Simulation summary

optPBE-vdW predicts that a V_Mo^{0} center in NbMo2Pt (P42/mmc) (32-atom supercell, referenced to the pure elements) (remark: doubtful: it includes the strain energy of another functional's geometry) has a defect formation enthalpy ΔHf of 2.01 eV.

DFT-LDA predicts that a V_Ge^{0} center in La8Ge3Se5 (R-3m) (32-atom supercell, referenced to the pure elements) (remark: doubtful: it includes the strain energy of another functional's geometry) has a defect formation enthalpy ΔHf of 2.65 eV.

GAM gives a Sc_Cu^{0} center in ScCu4P2 (P42/mnm) (28-atom supercell, referenced to the pure elements) (remark: doubtful: it includes the strain energy of another functional's geometry) a defect formation enthalpy ΔHf of 0.39 eV.

DFT (r2SCAN) predicts that a V_Ni^{0} center (12-fold site) in MgNi3 (P-4m2) (24-atom supercell, Mg-rich conditions) has a defect formation enthalpy ΔHf of 1.15 eV.

hybrid DFT (HSE06) gives a Sn_Pd^{0} center in PdCuSn4 (Fmmm) (24-atom supercell, referenced to the pure elements) (remark: doubtful: it includes the strain energy of another functional's geometry) a defect formation enthalpy ΔHf of 2.85 eV.

PET-OMat-S (machine-learned potential) gives a Sn_Te^{0} center (3-fold site) in SnSTe (R3m) (24-atom supercell, referenced to the pure elements) a defect formation enthalpy ΔHf of -0.24 eV.

PET-MAD-S 1.6+D3(BJ) (machine-learned potential) gives a V_Te^{0} center (site 5 of 9) in Bi5SbTe9 (P3m1) (45-atom supercell, referenced to the pure elements) a defect formation enthalpy ΔHf of 2.13 eV.

PET-OMat-S (machine-learned potential) gives an As_Al^{0} center (site 5 of 5) in Al5As3Sb2 (R3m) (40-atom supercell, referenced to the pure elements) a defect formation enthalpy ΔHf of 1.66 eV.

DFT (PBEsol) gives a V_Pd^{0} center (site 1 of 4) in MoPd9Ag2 (P4/mmm) (24-atom supercell, referenced to the pure elements) a defect formation enthalpy ΔHf of 1.86 eV.

optB88-vdW predicts that a V_S^{0} center (next to 3 S and 4 Zr) in HfZr2S6 (P-3m1) (36-atom supercell, referenced to the pure elements) (remark: doubtful: it includes the strain energy of another functional's geometry) has a defect formation enthalpy ΔHf of -0.07 eV.

vdW-DF-C09 gives a neutral Au vacancy (site 1 of 2) in Ca8PdAu5 (I-4) (28-atom cell, from the pure elements) a defect formation enthalpy ΔHf of 1.66 eV.

hybrid DFT (HSE06) gives a V_O^{0} center (next to 2 Mg and 2 Ti) in magnesium titanate (MgTiO3) (P-1) (30-atom supercell, referenced to the pure elements) (remark: doubtful: it includes the strain energy of another functional's geometry) a defect formation enthalpy ΔHf of 6.13 eV.

DFT (PBEsol) gives an Ag_Cu^{0} center in Ag5Cu2 (C2/m) (35-atom supercell, Cu-rich conditions) a defect formation enthalpy ΔHf of -0.02 eV.

DFT (PBEsol) gives a V_Ir^{0} center (next to 12 Ir) in RuIr3 (P4/mmm) (32-atom supercell, Ir-rich conditions) a defect formation enthalpy ΔHf of 1.90 eV.

DFT (r2SCAN) predicts that a V_S^{0} center in Ge2STe (Cc) (32-atom supercell, referenced to the pure elements) (remark: doubtful: it includes the strain energy of another functional's geometry) has a defect formation enthalpy ΔHf of 1.57 eV.

r²SCAN+D3(BJ)-ATM gives a neutral Al vacancy (site 2 of 3) in Al2S3 (R-3) (70-atom cell, Al-rich) (remark: doubtful: it includes the strain energy of another functional's geometry) a defect formation enthalpy ΔHf of 6.86 eV.

mBEEF predicts that a F_i^{0} center in Rb2KAs (P63/mmc) (32-atom supercell, referenced to the pure elements) (remark: doubtful: it includes the strain energy of another functional's geometry) has a defect formation enthalpy ΔHf of -4.88 eV.

hybrid DFT (HSE06) predicts that an Al_Nb^{0} center (site 3 of 3) in Nb3CrAl2C2 (P3m1) (32-atom supercell, referenced to the pure elements) (remark: doubtful: it includes the strain energy of another functional's geometry) has a defect formation enthalpy ΔHf of 1.79 eV.

hybrid DFT (HSE06) gives a H_i^{0} center in Ga4Al4P7As (P1) (32-atom supercell, referenced to the pure elements) (remark: doubtful: it includes the strain energy of another functional's geometry) a defect formation enthalpy ΔHf of 2.17 eV.

r²SCAN+SOC gives a Zn_Ag^{0} center (site 1 of 5) in Ag12Zn3Ga (P4/mmm) (32-atom supercell, referenced to the pure elements) (remark: doubtful: it includes the strain energy of another functional's geometry) a defect formation enthalpy ΔHf of 0.04 eV.

DFT (r2SCAN) gives a neutral C interstitial in LaAg8Zn4 (C2/m) (26-atom cell, from the pure elements) a defect formation enthalpy ΔHf of 2.51 eV.

TPSS gives a V_S^{0} center in 2H-chromium disulfide (P63/mmc) (24-atom supercell, Cr-rich conditions) (remark: doubtful: it includes the strain energy of another functional's geometry) a defect formation enthalpy ΔHf of 1.22 eV.

r²SCAN+D4 predicts that a P_i^{0} center in Ga3BP4 (Amm2) (32-atom supercell, referenced to the pure elements) (remark: doubtful: it includes the strain energy of another functional's geometry) has a defect formation enthalpy ΔHf of 1.06 eV.

optB88-vdW gives a neutral Ge-on-Si antisite (next to 2 Ge and 2 Si) in Si2GeSn (I212121) (32-atom cell, from the pure elements) (remark: doubtful: it includes the strain energy of another functional's geometry) a defect formation enthalpy ΔHf of -0.01 eV.

MS-B86bl gives a Rh_As^{0} center in BaFeRhAs2 (I-4m2) (25-atom supercell, referenced to the pure elements) (remark: doubtful: it includes the strain energy of another functional's geometry) a defect formation enthalpy ΔHf of 2.35 eV.

DFT (PBEsol) gives a neutral Au vacancy in Rb4AuICl2 (P2/m) (32-atom cell, from the pure elements) a defect formation enthalpy ΔHf of 0.36 eV.

r²SCAN+D3(BJ) gives a V_Se^{0} center (site 6 of 6) in Hf3ZrS2Se6 (P3m1) (36-atom supercell, referenced to the pure elements) a defect formation enthalpy ΔHf of 3.58 eV.

DFT (r2SCAN) predicts that a Ca_i^{0} center in CaPdO3 (P6322) (30-atom supercell, referenced to the pure elements) has a defect formation enthalpy ΔHf of -3.48 eV.

PET-MAD-S 1.6 (machine-learned potential) predicts that a neutral Al-on-Nb antisite in Ta2NbAl9 (I4/mmm) (48-atom cell, from the pure elements) has a defect formation enthalpy ΔHf of 2.94 eV.

hybrid DFT (HSE06) predicts that a Ti_Ta^{0} center in Ti2TaRuAl4 (Pmm2) (32-atom supercell, referenced to the pure elements) (remark: doubtful: it includes the strain energy of another functional's geometry) has a defect formation enthalpy ΔHf of -0.44 eV.

r²SCAN+D3(BJ) gives an I_V^{0} center in a sheet of MgVI4 (36-atom supercell, referenced to the pure elements) (remark: doubtful: it includes the strain energy of another functional's geometry) a defect formation enthalpy ΔHf of 4.00 eV.

DFT (PBEsol) gives a V_Ni^{0} center in CaNi4Sb2 (P42/mnm) (28-atom supercell, referenced to the pure elements) a defect formation enthalpy ΔHf of 0.84 eV.